Relaxed structures from a DFT study of interstitial C at the Lomer edge dislocation in C (Fd-3m)

They can include metastable forms and reference structures, such as a clean host or a free molecule. Learned potentials proposed many of the starting structures, and made any amorphous part.

The defect in the dipole's cell (C561), relaxed in r2SCAN:
561
Lattice="12.608 -12.6352 -1.2587 12.6073 12.6352 1.2585 0 0 10.0687" pbc="T T T"
C 12.604 -11.268 0.001
C 13.976 -10.381 0
C 11.472 -10.323 0.004
C 12.91 -7.662 0
C 15.443 -7.7 0.001
C 7.977 -7.553 0.001
C 10.439 -7.62 0
C 11.69 -6.751 0
C 14.192 -6.772 0
C 16.747 -6.808 0.003
C 6.722 -6.722 0.001
C 9.226 -6.729 0
C 5.479 -4.224 -0.001
C 7.965 -4.224 -0.001
C 10.404 -4.126 -0.001
C 12.875 -4.066 -0.002
C 18.007 -4.071 0.034
C 20.653 -4.071 0.034
C 15.426 -4.033 -0.005
C 6.722 -3.428 -0.001
C 4.307 -3.299 -0.001
C 9.138 -3.299 -0.001
C 11.565 -3.186 -0.001
C 19.329 -3.223 0.048
C 14.076 -3.145 -0.002
C 16.678 -3.094 0.001
C 21.982 -3.093 0.001
C 5.921 -0.847 -0.001
C 7.523 -0.847 -0.001
C 0.975 -0.47 -0.001
C 3.49 -0.546 -0.001
C 9.954 -0.546 -0.001
C 12.469 -0.47 -0.001
C 15.001 -0.411 0.002
C 23.659 -0.411 0.002
C 17.539 -0.216 0.02
C 21.12 -0.217 0.02
C 19.33 -2.115 1.221
C 17.756 -1.173 1.242
C 20.903 -1.173 1.242
C 12.461 -12.157 1.258
C 14.062 -9.487 1.259
C 11.562 -9.433 1.26
C 12.868 -8.559 1.259
C 15.408 -8.61 1.259
C 10.403 -8.489 1.26
C 6.722 -5.888 1.258
C 9.226 -5.883 1.258
C 11.691 -5.868 1.258
C 14.194 -5.862 1.257
C 16.746 -5.885 1.269
C 19.33 -5.892 1.269
C 5.467 -5.058 1.258
C 7.977 -5.057 1.258
C 10.44 -4.995 1.258
C 12.914 -4.963 1.257
C 15.452 -4.951 1.259
C 18.017 -4.965 1.277
C 6.722 -2.622 1.258
C 4.374 -2.434 1.258
C 9.071 -2.434 1.258
C 11.473 -2.295 1.258
C 13.986 -2.251 1.257
C 16.589 -2.183 1.255
C 22.071 -2.183 1.255
C 5.636 -1.673 1.258
C 7.809 -1.673 1.258
C 3.31 -1.432 1.258
C 10.134 -1.432 1.258
C 12.61 -1.358 1.257
C 15.143 -1.304 1.256
C 23.516 -1.304 1.256
C 5.163 1.182 1.258
C 8.281 1.182 1.258
C 2.528 1.308 1.258
C 10.916 1.308 1.258
C 13.449 1.367 1.259
C 15.912 1.459 1.265
C 22.747 1.46 1.265
C 18.244 1.708 1.266
C 20.416 1.708 1.266
C 6.722 2.062 1.258
C 3.97 2.177 1.258
C 9.474 2.177 1.258
C 12.076 2.254 1.258
C 14.58 2.312 1.262
C 16.979 2.461 1.263
C 21.68 2.461 1.263
C 19.33 2.655 1.267
C 5.424 4.879 1.26
C 8.02 4.879 1.26
C 10.609 4.935 1.259
C 13.142 4.973 1.258
C 15.613 5.015 1.259
C 18.075 5.082 1.26
C 6.722 5.81 1.262
C 9.305 5.828 1.261
C 11.859 5.863 1.258
C 14.362 5.884 1.258
C 16.826 5.906 1.259
C 15.648 8.509 1.258
C 10.626 8.602 1.254
C 13.177 8.569 1.257
C 14.486 9.449 1.258
C 11.976 9.49 1.257
C 12.603 -11.271 2.517
C 13.975 -10.382 2.517
C 11.47 -10.328 2.516
C 12.911 -7.662 2.516
C 15.442 -7.7 2.519
C 7.978 -7.551 2.516
C 10.439 -7.62 2.516
C 11.69 -6.75 2.516
C 14.192 -6.772 2.517
C 16.745 -6.804 2.521
C 6.722 -6.721 2.517
C 9.227 -6.728 2.516
C 5.48 -4.224 2.517
C 7.965 -4.224 2.517
C 10.403 -4.126 2.516
C 12.872 -4.067 2.516
C 15.418 -4.035 2.516
C 18.015 -3.993 2.517
C 20.645 -3.993 2.517
C 6.722 -3.428 2.516
C 4.307 -3.299 2.517
C 9.137 -3.299 2.516
C 11.564 -3.186 2.516
C 14.071 -3.146 2.516
C 16.656 -3.092 2.516
C 22.004 -3.092 2.516
C 19.33 -3.015 2.51
C 5.921 -0.847 2.517
C 7.523 -0.847 2.517
C 0.975 -0.471 2.517
C 3.49 -0.547 2.517
C 9.954 -0.547 2.517
C 12.469 -0.471 2.516
C 15.004 -0.419 2.516
C 23.655 -0.419 2.516
C 17.614 -0.305 2.514
C 21.046 -0.305 2.514
C 4.995 0.308 2.517
C 8.449 0.308 2.517
C 2.386 0.424 2.517
C 11.058 0.424 2.517
C 13.591 0.478 2.517
C 16.1 0.56 2.518
C 22.56 0.56 2.518
C 18.531 0.863 2.515
C 20.129 0.863 2.515
C 6.722 2.982 2.518
C 4.037 3.078 2.518
C 9.407 3.078 2.518
C 11.99 3.148 2.517
C 14.49 3.202 2.518
C 16.915 3.322 2.52
C 21.745 3.322 2.519
C 19.33 3.455 2.522
C 5.406 3.952 2.519
C 8.037 3.952 2.519
C 10.644 4.025 2.518
C 13.184 4.077 2.518
C 15.649 4.146 2.518
C 18.087 4.249 2.52
C 20.573 4.249 2.52
C 9.306 6.75 2.528
C 11.858 6.773 2.516
C 14.361 6.767 2.516
C 16.825 6.752 2.517
C 15.612 7.641 2.516
C 8.035 7.671 2.535
C 10.6 7.684 2.517
C 13.138 7.672 2.516
C 14.578 10.341 2.516
C 12.066 10.385 2.516
C 13.441 11.278 2.516
C 12.461 -12.157 3.775
C 14.061 -9.488 3.775
C 11.561 -9.433 3.773
C 12.868 -8.559 3.774
C 15.406 -8.612 3.775
C 10.402 -8.489 3.773
C 6.722 -5.888 3.775
C 9.226 -5.883 3.775
C 11.69 -5.868 3.775
C 14.193 -5.863 3.775
C 16.75 -5.868 3.775
C 19.33 -5.868 3.775
C 5.467 -5.058 3.775
C 7.977 -5.058 3.775
C 10.44 -4.995 3.775
C 12.913 -4.963 3.775
C 15.449 -4.949 3.775
C 18.034 -4.922 3.775
C 6.722 -2.622 3.775
C 4.374 -2.435 3.775
C 9.071 -2.435 3.775
C 11.473 -2.295 3.775
C 13.986 -2.251 3.775
C 16.591 -2.185 3.775
C 22.068 -2.185 3.775
C 19.33 -2.083 3.775
C 5.636 -1.673 3.775
C 7.809 -1.673 3.775
C 3.31 -1.433 3.775
C 10.134 -1.433 3.775
C 12.611 -1.358 3.775
C 15.147 -1.305 3.775
C 23.513 -1.305 3.775
C 17.782 -1.187 3.775
C 20.877 -1.187 3.775
C 5.162 1.182 3.775
C 8.282 1.182 3.775
C 2.528 1.307 3.775
C 10.917 1.307 3.775
C 13.45 1.365 3.775
C 15.921 1.445 3.775
C 22.738 1.445 3.775
C 18.243 1.688 3.775
C 20.416 1.688 3.775
C 6.722 2.062 3.776
C 3.969 2.176 3.775
C 9.475 2.176 3.776
C 12.077 2.253 3.775
C 14.583 2.308 3.775
C 16.983 2.452 3.775
C 21.677 2.452 3.775
C 19.33 2.64 3.775
C 5.424 4.883 3.779
C 8.02 4.883 3.779
C 10.61 4.936 3.778
C 13.141 4.974 3.775
C 15.613 5.016 3.775
C 18.074 5.084 3.775
C 6.722 5.819 3.78
C 9.307 5.831 3.78
C 11.86 5.864 3.775
C 14.362 5.885 3.775
C 16.825 5.907 3.775
C 15.649 8.509 3.775
C 10.634 8.6 3.774
C 13.18 8.569 3.775
C 14.488 9.449 3.775
C 11.981 9.489 3.775
C 12.603 -11.269 5.033
C 13.975 -10.382 5.033
C 11.472 -10.323 5.029
C 12.91 -7.662 5.033
C 15.441 -7.7 5.03
C 7.977 -7.553 5.032
C 10.439 -7.62 5.033
C 11.69 -6.751 5.033
C 14.191 -6.772 5.033
C 16.745 -6.804 5.029
C 6.722 -6.722 5.033
C 9.226 -6.729 5.033
C 5.48 -4.224 5.034
C 7.965 -4.224 5.034
C 10.403 -4.126 5.034
C 12.872 -4.067 5.034
C 15.418 -4.035 5.034
C 18.015 -3.993 5.033
C 20.645 -3.993 5.033
C 6.722 -3.429 5.034
C 4.307 -3.299 5.034
C 9.137 -3.299 5.034
C 11.563 -3.186 5.034
C 14.071 -3.146 5.034
C 16.656 -3.092 5.034
C 22.004 -3.092 5.034
C 19.33 -3.015 5.04
C 5.921 -0.847 5.034
C 7.523 -0.847 5.034
C 0.975 -0.471 5.034
C 3.49 -0.547 5.034
C 9.954 -0.547 5.034
C 12.47 -0.471 5.034
C 15.004 -0.419 5.034
C 23.655 -0.419 5.034
C 17.614 -0.305 5.036
C 21.046 -0.305 5.036
C 4.995 0.308 5.034
C 8.449 0.307 5.034
C 2.386 0.424 5.034
C 11.058 0.424 5.034
C 13.591 0.478 5.033
C 16.1 0.56 5.032
C 22.559 0.56 5.032
C 18.531 0.863 5.035
C 20.129 0.863 5.035
C 6.722 2.982 5.034
C 4.036 3.078 5.034
C 9.408 3.078 5.034
C 11.991 3.147 5.033
C 14.491 3.202 5.032
C 16.915 3.322 5.03
C 21.745 3.322 5.03
C 19.33 3.455 5.028
C 5.406 3.952 5.034
C 8.038 3.952 5.034
C 10.646 4.023 5.034
C 13.184 4.077 5.033
C 15.649 4.146 5.032
C 18.087 4.249 5.03
C 20.573 4.249 5.03
C 9.302 6.767 5.034
C 11.859 6.773 5.034
C 14.361 6.767 5.034
C 16.825 6.752 5.033
C 15.612 7.641 5.034
C 8.018 7.714 5.034
C 10.603 7.686 5.034
C 13.139 7.672 5.034
C 14.578 10.34 5.034
C 12.065 10.384 5.034
C 13.441 11.277 5.034
C 12.461 -12.156 6.292
C 14.062 -9.487 6.292
C 11.561 -9.432 6.291
C 12.867 -8.559 6.292
C 15.408 -8.61 6.291
C 10.403 -8.488 6.291
C 6.722 -5.889 6.292
C 9.226 -5.884 6.292
C 11.691 -5.869 6.292
C 14.193 -5.863 6.293
C 16.746 -5.885 6.28
C 19.33 -5.892 6.281
C 5.467 -5.058 6.292
C 7.977 -5.058 6.292
C 10.44 -4.995 6.292
C 12.914 -4.963 6.293
C 15.451 -4.951 6.291
C 18.017 -4.965 6.273
C 6.722 -2.622 6.292
C 4.374 -2.435 6.293
C 9.07 -2.435 6.292
C 11.473 -2.295 6.293
C 13.986 -2.251 6.293
C 16.589 -2.183 6.295
C 22.071 -2.183 6.296
C 19.33 -2.115 6.329
C 5.636 -1.673 6.292
C 7.809 -1.673 6.292
C 3.31 -1.433 6.293
C 10.134 -1.433 6.292
C 12.61 -1.358 6.293
C 15.143 -1.304 6.294
C 23.516 -1.304 6.294
C 17.756 -1.173 6.308
C 20.903 -1.174 6.308
C 5.162 1.182 6.292
C 8.282 1.182 6.292
C 2.528 1.307 6.292
C 10.916 1.307 6.292
C 13.449 1.367 6.291
C 15.912 1.459 6.285
C 22.747 1.46 6.285
C 18.244 1.708 6.284
C 20.416 1.708 6.284
C 6.722 2.062 6.292
C 3.969 2.176 6.292
C 9.475 2.176 6.292
C 12.077 2.254 6.292
C 14.581 2.312 6.288
C 16.979 2.461 6.287
C 21.68 2.461 6.287
C 19.33 2.655 6.283
C 5.424 4.883 6.289
C 8.02 4.883 6.289
C 10.61 4.935 6.289
C 13.142 4.973 6.292
C 15.613 5.015 6.291
C 18.075 5.082 6.29
C 6.722 5.819 6.287
C 9.307 5.831 6.287
C 11.86 5.863 6.292
C 14.362 5.884 6.292
C 16.826 5.906 6.291
C 15.649 8.509 6.292
C 10.634 8.6 6.293
C 13.18 8.568 6.293
C 14.488 9.449 6.292
C 11.981 9.489 6.293
C 15.443 -7.7 7.549
C 16.747 -6.808 7.547
C 18.007 -4.071 7.516
C 20.653 -4.071 7.516
C 19.329 -3.223 7.501
C 16.678 -3.094 7.549
C 21.982 -3.093 7.549
C 15.001 -0.411 7.548
C 23.659 -0.411 7.548
C 17.539 -0.216 7.53
C 21.12 -0.217 7.53
C 16.09 0.582 7.536
C 22.57 0.582 7.536
C 18.518 0.896 7.535
C 20.142 0.896 7.535
C 6.722 2.982 7.55
C 4.037 3.078 7.55
C 9.407 3.078 7.55
C 14.491 3.203 7.55
C 16.914 3.324 7.549
C 21.745 3.324 7.549
C 19.33 3.458 7.547
C 5.406 3.952 7.549
C 8.037 3.952 7.549
C 10.644 4.025 7.549
C 15.649 4.147 7.55
C 18.087 4.25 7.549
C 20.572 4.25 7.549
C 9.306 6.75 7.539
C 8.035 7.671 7.532
C 10.6 7.684 7.55
C 12.604 -11.268 7.551
C 13.976 -10.381 7.551
C 11.471 -10.323 7.551
C 12.91 -7.663 7.551
C 7.977 -7.553 7.551
C 10.439 -7.62 7.551
C 11.69 -6.751 7.551
C 14.192 -6.772 7.551
C 6.722 -6.722 7.551
C 9.226 -6.729 7.551
C 5.479 -4.224 7.551
C 7.965 -4.224 7.551
C 10.404 -4.126 7.551
C 12.875 -4.066 7.552
C 15.426 -4.033 7.554
C 6.722 -3.429 7.551
C 4.307 -3.299 7.551
C 9.138 -3.299 7.551
C 11.565 -3.186 7.551
C 14.076 -3.145 7.552
C 5.921 -0.847 7.551
C 7.523 -0.847 7.551
C 0.975 -0.47 7.551
C 3.49 -0.547 7.551
C 9.954 -0.546 7.551
C 12.469 -0.47 7.551
C 4.995 0.308 7.551
C 8.449 0.308 7.551
C 2.386 0.424 7.551
C 11.058 0.425 7.551
C 13.591 0.48 7.55
C 11.99 3.148 7.55
C 13.184 4.076 7.55
C 11.859 6.773 7.551
C 14.361 6.767 7.551
C 16.826 6.751 7.551
C 15.612 7.64 7.551
C 13.138 7.672 7.551
C 14.578 10.34 7.551
C 12.066 10.385 7.552
C 13.441 11.278 7.551
C 12.461 -12.156 8.81
C 14.062 -9.487 8.81
C 11.561 -9.432 8.811
C 12.868 -8.559 8.81
C 15.408 -8.611 8.809
C 10.403 -8.488 8.81
C 6.722 -5.889 8.81
C 9.226 -5.884 8.81
C 11.691 -5.869 8.81
C 14.194 -5.863 8.809
C 16.749 -5.887 8.809
C 5.467 -5.058 8.81
C 7.977 -5.058 8.81
C 10.44 -4.995 8.81
C 12.914 -4.964 8.809
C 15.453 -4.952 8.809
C 18.023 -4.974 8.809
C 6.722 -2.622 8.809
C 19.33 -2.638 8.809
C 4.373 -2.434 8.809
C 9.071 -2.434 8.809
C 11.476 -2.295 8.809
C 13.995 -2.248 8.809
C 16.641 -2.168 8.809
C 22.019 -2.167 8.809
C 5.636 -1.673 8.809
C 7.809 -1.673 8.809
C 3.309 -1.432 8.809
C 10.135 -1.432 8.809
C 12.613 -1.356 8.809
C 15.153 -1.294 8.809
C 19.33 -1.286 8.809
C 23.506 -1.294 8.809
C 17.732 -0.982 8.809
C 20.927 -0.982 8.809
C 5.163 1.182 8.809
C 8.282 1.182 8.809
C 2.528 1.308 8.809
C 10.916 1.308 8.809
C 13.449 1.367 8.809
C 15.914 1.461 8.809
C 22.746 1.462 8.809
C 18.244 1.71 8.809
C 20.415 1.71 8.809
C 6.722 2.062 8.809
C 3.97 2.177 8.809
C 9.474 2.177 8.809
C 12.076 2.254 8.809
C 14.582 2.312 8.809
C 16.98 2.463 8.809
C 21.68 2.463 8.809
C 19.33 2.656 8.809
C 5.424 4.879 8.807
C 8.02 4.879 8.807
C 10.609 4.935 8.808
C 13.142 4.973 8.809
C 15.613 5.015 8.809
C 18.075 5.082 8.809
C 6.722 5.81 8.806
C 9.305 5.828 8.806
C 11.86 5.863 8.809
C 14.362 5.884 8.81
C 16.826 5.906 8.809
C 15.648 8.509 8.81
C 10.626 8.602 8.813
C 13.177 8.569 8.81
C 14.487 9.449 8.81
C 11.976 9.49 8.811
C 4.995 0.308 10.068
C 8.449 0.308 10.068
C 2.387 0.425 10.068
C 11.058 0.425 10.068
C 13.591 0.48 10.068
C 16.09 0.582 10.083
C 22.57 0.582 10.083
C 18.518 0.896 10.083
C 20.142 0.896 10.083
C 6.722 2.982 10.068
C 4.037 3.078 10.068
C 9.407 3.078 10.068
C 11.99 3.148 10.068
C 14.491 3.203 10.069
C 16.914 3.324 10.07
C 21.745 3.324 10.07
C 19.33 3.458 10.071
C 5.406 3.951 10.068
C 8.037 3.951 10.068
C 10.644 4.025 10.068
C 13.184 4.076 10.069
C 15.649 4.147 10.069
C 18.087 4.25 10.07
C 20.572 4.25 10.07
C 6.722 6.735 10.068
C 9.303 6.749 10.068
C 11.857 6.772 10.068
C 14.361 6.766 10.068
C 16.825 6.751 10.068
C 15.612 7.64 10.068
C 8.028 7.662 10.068
C 10.598 7.683 10.068
C 13.137 7.672 10.068
C 14.576 10.341 10.068
C 12.057 10.387 10.068
C 13.439 11.279 10.068
